First-principles data

We ran r²SCAN on Cu2GaBSe4 (I-4, no. 82) (temp. 600 K) and found that its frequency below which heat is carried (50%) is 37 cm-1 and its frequency below which heat is carried (90%) is 71 cm-1.
When Ba2SrIn2As4 (C2/m) (at 300 K) is calculated with r2SCAN+rVV10, the frequency below which heat is carried (50%) is 36 cm-1 and the frequency below which heat is carried (90%) is 91 cm-1.
We ran r2SCAN+U on La2FeCrO6 (P21/c, no. 14) (temp. 300 K) and found that its frequency below which heat is carried (50%) is 55 cm-1 and its frequency below which heat is carried (90%) is 215 cm-1.
We ran r2SCAN+rVV10 on CaAl2Te4 (P4/nbm, no. 125) (temp. 300 K) and found that its frequency below which heat is carried (50%) is 39 cm-1 and its frequency below which heat is carried (90%) is 302 cm-1.
When LaZnPO (P4/nmm) (at 600 K) is calculated with r²SCAN, the frequency below which heat is carried (50%) is 69 cm-1 and the frequency below which heat is carried (90%) is 343 cm-1.
When Sr2ZnS3 (Pnma) (at 600 K) is calculated with r²SCAN, the frequency below which heat is carried (50%) is 50 cm-1 and the frequency below which heat is carried (90%) is 127 cm-1.
We ran r²SCAN on Ca2GaGeN (P21/m, no. 11) (temp. 300 K) and found that its frequency below which heat is carried (50%) is 49 cm-1 and its frequency below which heat is carried (90%) is 117 cm-1.
We ran r2SCAN+U on CrVO4-type VPO4 (Cmcm, no. 63) (temp. 600 K) and found that its frequency below which heat is carried (50%) is 113 cm-1 and its frequency below which heat is carried (90%) is 278 cm-1.
We ran r²SCAN on Ba2ZnSe2F2 (P-4m2, no. 115) (temp. 300 K) and found that its frequency below which heat is carried (50%) is 55 cm-1 and its frequency below which heat is carried (90%) is 136 cm-1.
When GdCrTeO6 (P-31c) (at 300 K) is calculated with r2SCAN+U, the frequency below which heat is carried (50%) is 72 cm-1 and the frequency below which heat is carried (90%) is 252 cm-1.
When BaSrAgSb (F-43m) (at 300 K) is calculated with r2SCAN+rVV10, the frequency below which heat is carried (50%) is 39 cm-1 and the frequency below which heat is carried (90%) is 93 cm-1.
We ran r2SCAN+rVV10 on SrP (P-62m, no. 189) (temp. 300 K) and found that its frequency below which heat is carried (50%) is 57 cm-1 and its frequency below which heat is carried (90%) is 131 cm-1.
We ran r²SCAN on Ca2(Se2O5)(SeO3) (P-1) (at 300 K) and found that its frequency below which heat is carried (50%) is 38 cm-1 and its frequency below which heat is carried (90%) is 163 cm-1.
We ran r2SCAN+U on Sr2MnTiO6 (P4/mmm) (at 600 K) and found that its frequency below which heat is carried (50%) is 161 cm-1 and its frequency below which heat is carried (90%) is 385 cm-1.
We ran r²SCAN on LaTaO4 (P2/c) (at 300 K) and found that its frequency below which heat is carried (50%) is 61 cm-1 and its frequency below which heat is carried (90%) is 267 cm-1.
We ran r²SCAN on Ca2BiScO6 (P21/c, no. 14) (temp. 300 K) and found that its frequency below which heat is carried (50%) is 60 cm-1 and its frequency below which heat is carried (90%) is 208 cm-1.
We ran r²SCAN on BaZn2Si2O7 (Cmcm, no. 63) (temp. 600 K) and found that its frequency below which heat is carried (50%) is 49 cm-1 and its frequency below which heat is carried (90%) is 154 cm-1.
We ran r²SCAN on KSbO3 (R-3) (at 300 K) and found that its frequency below which heat is carried (50%) is 66 cm-1 and its frequency below which heat is carried (90%) is 197 cm-1.
We ran r²SCAN on KNb3O8 (Cmcm, no. 63) (temp. 600 K) and found that its frequency below which heat is carried (50%) is 81 cm-1 and its frequency below which heat is carried (90%) is 586 cm-1.
When In2Te2S (Imm2, no. 44) (temp. 600 K) is calculated with r2SCAN+rVV10, the frequency below which heat is carried (50%) is 30 cm-1 and the frequency below which heat is carried (90%) is 59 cm-1.
We ran r2SCAN+rVV10 on Ba4SnP4 (P42/nmc, no. 137) (temp. 300 K) and found that its frequency below which heat is carried (50%) is 28 cm-1 and its frequency below which heat is carried (90%) is 65 cm-1.
We ran r²SCAN on Zn2InSbO6 (R3, no. 146) (temp. 600 K) and found that its frequency below which heat is carried (50%) is 63 cm-1 and its frequency below which heat is carried (90%) is 189 cm-1.
We ran r²SCAN on LaCrS3 (Pnma, no. 62) (temp. 300 K) and found that its frequency below which heat is carried (50%) is 61 cm-1 and its frequency below which heat is carried (90%) is 169 cm-1.
We ran r2SCAN+rVV10 on MgGa2Se4 (I-4) (at 600 K) and found that its frequency below which heat is carried (50%) is 39 cm-1 and its frequency below which heat is carried (90%) is 89 cm-1.